Simulation summary

* theta-alumina, complex formed by a Mg dopant on an Al site and a F dopant on an O site, charge -1, spin 1/2, on the O site with 3 Al at a mean 1.83 Å and the Al site with 6 O at a mean 1.93 Å, about C1 symmetry: PBEsol on HSE06 geometries (remark: this charge is never the stable one) net spin on all the Al atoms 0.52 electrons, net spin on all the F atoms 0.07 electrons, net spin on all the Mg atoms 0.02 electrons, net spin on all the O atoms 0.39 electrons